DFT results

[LDA on r²SCAN+rVV10 geometries] 4-cation-layer brookite TiO2(210) slab in vacuum, indices for (a, b, c) = (9.2, 5.4, 5.1) Å, 4 H2O(ads) per 73 Å² on each side (remark: not checked against measurements; these methods wrongly put other TiO2 phases below rutile): ΔE vs. bulk rutile (P42/mnm) + free H2O at 0 K = -123.0 meV per cation, bulk energy of the corresponding polymorph with respect to rutile (P42/mnm) = -31.7 meV per cation